Simulation summary

crystal & space group & theory & max. polar LO freq. [cm-1] \\
\hline
NiSrP$_{2}$O$_{7}$ & P2$_{1}$/c, #14 & r²SCAN+U and HSE06 & 1206 \\